Mo1 Os1 Ta2 (Fm-3m) / DFT-PBEsol / density of states within about 0.2 eV of the Fermi level: 0.274 states/eV per atom / mean Fermi velocity: 5.020 10⁵ m/s